First-principles data

We ran r2SCAN+rVV10 on Cu2SnTeS2 (space group Cmc21) and found that its G-modulus is 26 GPa and its Young's modulus of elasticity is 69 GPa.

When Ca2Ti3O8 (space group C2/m) is calculated with r2SCANh, the net spin moment is 0.00 μ_B/atom.

We ran r2SCAN, from the optical spectrum on Mn2Fe3Si (space group I41/amd) and found that its conduction-electron plasma energy is 2.17 eV.

When CsLiZnTe2 (space group I-4m2) is calculated with Slack's formula on r2SCAN+rVV10's elastic constants, the lattice thermal conductivity at 300 K from the Slack model is 3.6 W/m-K.

When TaO(PO4) (space group Pnma) is calculated with hybrid DFT (HSE06), the calculated minimum vertical gap between the valence and conduction bands is 4.62 eV, the calculated SOC-corrected band gap is 4.58 eV, the ρ_calc is 4.76 g/cm3 and the formation energy with respect to competing phases is -180 meV/atom.

We ran DFT (r2SCAN) on Y2AlSi2 (space group Immm) and found that its transport spin polarization (negative if minority spins dominate) is 0.00 %, its smallest principal value of the plasma frequency tensor is 3.11 eV, its maximum directional plasma frequency ωp,max is 5.10 eV, its product of bulk resistivity and electron mean free path is 17.7 10⁻¹⁶ Ω m², its best-axis resistivity scaling figure of merit ρ0 × λ is 11.8 10⁻¹⁶ Ω m² and its resistivity times electron mean free path along the axis where the product is largest is 26.1 10⁻¹⁶ Ω m².

When Ca2GeO4 (space group Pnma) is calculated with r2SCANh, the calculated minimum vertical gap between the valence and conduction bands is 5.35 eV, the ρ_calc is 3.58 g/cm3 and the formation energy with respect to competing phases is -35 meV/atom. As measured, it has a density of 3.53 g/cm³ (γ, olivine type).

When BaIn2Te4 (space group Cccm) is calculated with AMSET without the carriers' screening of phonons (r2SCAN's bands fitted to HSE06's, with spin-orbit coupling), the fraction of electron scattering due to polar phonons in the pure crystal at 600 K is 99 %, the thermoelectric power factor (PF) anisotropy ratio, best/worst axis, with electron doping optimised for the best axis (AMSET, T = 600 K) is 2.9, the peak n-type thermoelectric power factor S²σ at 600 K along the most favorable axis, from AMSET is 9.6 μW/(cm K²), the electrical conductivity at an electron concentration of 10¹⁹ cm⁻³ and 600 K (AMSET) is 60 S/cm and the electron mobility at n = 10¹⁹ cm⁻³ and 600 K (AMSET) is 37 cm²/Vs.

When AuIn (space group P63/mmc) is calculated with DFT (r2SCAN), the E_form is -0.28 eV atom⁻¹. Experiment gives AuIn (phase not stated) a formation enthalpy of -10.8 kcal/mol (298.15 K).

We ran Boltzmann equation in the hybrid HSE06 on BaCrTeO6 (space group C2) (remark: without scattering by spins) and found that its κL anisotropy (max/min) at 300 K from the HSE06 phonon BTE is 1.68, its min. principal κL (300 K, BTE, HSE06) is 2.07 W/m-K and its average lattice thermal conductivity at 300 K (HSE06) is 3.01 W/m-K.

When LiCrP2O7 (space group P21) is calculated with r2SCAN, with a whole hole, the absorption cross-section at the first O K-edge peak with a full core hole is 1.626 Mb, the energy of the first absorption maximum at the oxygen K edge in the full-core-hole (FCH) approximation is 536.68 eV, the O K-edge E0 (first inflection, FCH) is 532.1 eV and the photon energy of the most intense O 1s NEXAFS resonance with a full core hole is 536.7 eV.

When Hf3B3C (space group Cmcm) is calculated with DFT (r2SCAN), the ρ_calc is 11.89 g/cm3, the formation energy with respect to competing phases is 37 meV/atom, the cohesive energy is 7.48 eV atom⁻¹ and the DOS at EF is 0.25 per eV per atom.